crystal & symmetry & case & theory & volume [Å³/atom] \\
\hline
Nb3CrC2N2 & P3m1 & ferromagnetic (10-10) planes stacked antiferromagnetically & PBEsol & 10 \\
RbCuInF6 & P312 & - & PBEsol & 18 \\